crystal & case & theory & remark & result \\
\hline
Cu + Br system (two neutral atoms in free space) & lowest electronic state found, head-on collision, by centre-of-mass energy & scalar-relativistic LDA & not checked against measurements & closest-approach distance at 1 eV 1.601 angstrom; closest-approach distance at 3 eV 1.542 angstrom; closest-approach distance at 10 eV 1.412 angstrom; closest-approach distance at 30 eV 1.230 angstrom; closest-approach distance at 100 eV 0.996 angstrom; closest-approach distance at 300 eV 0.795 angstrom \\
H + Na system (two neutral atoms in free space) & lowest electronic state found, head-on collision, by centre-of-mass energy & scalar-relativistic ωB97M-V & not checked against measurements & closest-approach distance at 1 eV 1.169 angstrom; closest-approach distance at 3 eV 1.041 angstrom; closest-approach distance at 10 eV 0.788 angstrom; closest-approach distance at 30 eV 0.518 angstrom; closest-approach distance at 100 eV 0.3234 angstrom; closest-approach distance at 300 eV 0.1961 angstrom \\
In + Re system (two neutral atoms in free space) & lowest electronic state found, head-on collision, by centre-of-mass energy & scalar-relativistic LDA & not checked against measurements & closest-approach distance at 300 eV 0.980 angstrom; closest-approach distance at 1000 eV 0.740 angstrom; closest-approach distance at 3000 eV 0.545 angstrom \\
Co + Tl system (two neutral atoms in free space) & lowest electronic state found, head-on collision, by centre-of-mass energy & scalar-relativistic LDA & not checked against measurements; lacks spin-orbit coupling, which matters here & closest-approach distance at 1 eV 1.862 angstrom; closest-approach distance at 3 eV 1.773 angstrom; closest-approach distance at 10 eV 1.606 angstrom; closest-approach distance at 30 eV 1.390 angstrom; closest-approach distance at 100 eV 1.131 angstrom \\